Calculated properties

ordered Hf0.5Zr0.5O2 (Pc, #7), tungsten on the hafnium site, polar orthorhombic phase, Hf and Zr in alternate (001) planes, charge 0, spin 1, about C1 symmetry, nucleus: Hf with 7 O at 2.05 to 2.25 Å, 3.53 Å from the atom with the most spin
functional: r2SCAN on HSE06 geometries
remark: hardly checked against measurements for such a metal; the isotropic part lacks core polarization
isotropic hyperfine coupling constant of ¹⁷⁷Hf: 5.20 MHz
¹⁷⁷Hf dipolar HFC A_dip (A∥ = A_iso + 2A_dip): 0.32 MHz

m-HfO2, niobium on the hafnium site next to an oxygen vacancy defect, charge -2, spin 1/2, on the O site with 4 Hf at a mean 2.20 Å, about C1 symmetry, nucleus: Hf with 6 O at 2.07 to 2.26 Å, 3.14 Å from the atom with the most spin
functional: HSE06 hybrid DFT
remark: hardly checked against measurements for such a metal; the isotropic part lacks core polarization
isotropic hyperfine coupling constant of ¹⁷⁷Hf: -31.8 MHz
¹⁷⁷Hf dipolar HFC A_dip (A∥ = A_iso + 2A_dip): -1.33 MHz

HfSiO4 (I41/amd, #141), aluminum on the silicon site next to an oxygen vacancy defect, charge 0, spin 1/2, about Cs symmetry, nucleus: Hf with 7 O at 2.06 to 2.21 Å, 3.05 Å from the atom with the most spin
functional: r2SCAN on HSE06 geometries
remark: the isotropic part lacks core polarization
isotropic hyperfine coupling constant of ¹⁷⁷Hf: 8.20 MHz
¹⁷⁷Hf dipolar HFC A_dip (A∥ = A_iso + 2A_dip): 4.31 MHz